Calculations on BaFe₂H₆ (P6/mmm, no. 191) with r2SCAN yield an electric field gradient Vzz at Ba of -4.95 ×10²¹ V/m², a (Vxx − Vyy)/Vzz at the Ba site of 0.00, a size of the Ba NMR quadrupolar coupling CQ of 28.2 MHz, a frequency of the uppermost Ba NQR line of 14.1 MHz, an electric field gradient Vzz at Fe of -2.20 ×10²¹ V/m² and a (Vxx − Vyy)/Vzz at the Fe site of 0.00.
With r2SCAN, we obtain for Li3CeP2 (P-3m1) a distance between the nearest lithium and phosphorus atoms of 2.52 Å, a NN Li–Li separation of 2.61 Å and a distance between the nearest cerium and phosphorus atoms of 3.01 Å.
With r2SCAN+rVV10, we obtain for CdSnSbAs (R3m) a V/N of 31 Å3/atom.
Calculations on MgCuAuAl (F-43m) with r2SCAN yield a distance between the nearest copper and aluminum atoms of 2.71 Å, a distance between the nearest magnesium and gold atoms of 2.71 Å and a distance between the nearest magnesium and copper atoms of 2.71 Å.